- bare W(110), MoCl5 adsorbed on a full inhibitor layer of (dimethylamino)dimethyl(octyl)silane (bound by SiMe2(nOct)(NMe2) → SiC11H26N* + CH3*; 1.3 per nm²), less one molecule per cell,, 1.48 nm² cell: r²SCAN+rVV10 (remark: the inhibitors move aside, over an unknown barrier) shortest distance from the molecule's Cl to the surface's W 2.41 Å, shortest distance from the molecule's Mo to the surface's W 2.65 Å, height of the precursor's Mo above the undisturbed layer's top heavy atom -1.6 Å, net Bader charge of the adsorbed molecule -1.82 e